According to PBEsol, BaO6SrZr2 [P4/mmm, no. 123] has an energy relative to the I-42m structure of 16.49 meV/atom.

At the MACE-MPA-0 (machine-learned potential) level, HgMgTe2 [P63mc] shows a bulk modulus of 34 GPa.